Calculated properties

* AlGa₂Rh₅V₂ (R3̄m): DFT (r2SCAN) shear modulus 78 GPa, Young's modulus 209 GPa
* Au₇Fe₂Nb (P4/mmm): DFT (r2SCAN) energy of formation -0.01 eV/atom
* Ga4VO8 (C2/m): hybrid DFT (HSE06) (remark: the magnetic order is undecided) net moment 0.08 μB/atom
* InO₅SbSr (Fddd), nonmagnetic calculation: DFT (r2SCAN) calculated least direct gap 2.33 eV
* Cu₅Si₃ (I4/mcm): DFT (r2SCAN) energy of formation 0.19 eV/atom
* GeO₆Tc₂ (Pbcn): hybrid DFT (HSE06) energy of formation -1.58 eV/atom
* CoF₃O₂Sn₂ (Pc): r2SCAN+U+rVV10 largest atomic moment 2.63 μB, lead of parallel spins over the best other order -12.5 meV per magnetic atom
* BiFe₂O₆Sb (Cmc2₁): DFT (r2SCAN) largest atomic moment 3.65 μB, magnetisation 0.00 T, lead of parallel spins over the best other order -230 meV per magnetic atom
* BiNbSb₂Te₆ (P1): r2SCAN+rVV10 density 6.81 g/cm³, energy above competing phases 33 meV/atom, cohesive energy 3.25 eV/atom, states at Fermi level 0.18 per eV per atom
* SrAg2SnO4 (C2/c): DFT (r2SCAN) net moment 0.00 μB/atom
* O₂Sb (Cm), nonmagnetic calculation: DFT (r2SCAN) energy of formation -1.34 eV/atom; vs measured: Sb2O4 (cervantite, Pna21): formation enthalpy -907.5 kJ/mol (298.15 K)
* F₈MoTi (P3̄): r2SCAN+U+rVV10 energy of formation -3.12 eV/atom
* zinc-blende AsIn (F4̄3m): G0W0@HSE06 with spin-orbit coupling inversion energy by G0W0 (negative if inverted) 0.39 eV, margin of the class by G0W0 0.39 eV, lasting inversion energy by G0W0 0.39 eV
* H₄MnN₂O₄S (Pccn): DFT (r2SCAN) density 2.67 g/cm³, energy above competing phases 117 meV/atom, cohesive energy 4.00 eV/atom
* Cu5SeS4 (C2/m): r2SCAN+rVV10 volume 17.2 Å³/atom
* Ba₂O₈Ru₃ (C2/m): DFT (r2SCAN) density 6.03 g/cm³, energy above competing phases 67 meV/atom, cohesive energy 5.30 eV/atom
* Fe₆Ni₃O₁₅Te (R32): r2SCAN+U calculated least direct gap 2.16 eV
* Ca₂MgO₃ (P6₃/mmc): DFT (r2SCAN) net moment 0.00 μB/atom
* MgPo (P63mc), (11-20) surface: DFT (r2SCAN) surface energy 0.27 J/m2
* CoNi₄Pt (Cmmm): DFT (r2SCAN) net moment 0.92 μB/atom
* In₄O₁₁Pa₂ (P2): DFT (r2SCAN) volume 13.1 Å³/atom
* CCu₃LaO₅ (Pmn2₁): r2SCAN+rVV10 net moment 0.00 μB/atom
* Cu₃MoO₆ (P1̄): DFT (r2SCAN) density 5.69 g/cm³, energy above competing phases 18 meV/atom, cohesive energy 4.72 eV/atom
* N₂PSScTh₂ (R3m): DFT (r2SCAN) energy of formation -2.04 eV/atom